First-principles data

O-site N dopant in a-InGaZnO4 (270 K/ps quench), first coordination shell of the O site before defect formation: Ga 1.87 Å, Zn 2.03 Å, Zn 2.05 Å, In 2.26 Å
functional: HSE06 (relaxed in HSE06)
remark: a learned potential made the glass; not checked against measurements, and a related check on crystals missed; one site in one model
energy change on filling the oxygen vacancy from ½N2 (charge 0 before and -1 after, Fermi level at the conduction band edge, negative if favourable): -0.47 eV
energy change on filling the oxygen vacancy from ½N2 (charge +2 before and -1 after, Fermi level at the conduction band edge, negative if favourable): -0.01 eV